DFT results

## α-AgSbS$_{2}$ (C2/c, monoclinic), (101) surface
band alignment in G0W0 (on r2SCAN's bands) results
remark: about 0.5 eV more on a face of like energy
limiting energy barrier from InP calculated with one-shot GW: -0.30 eV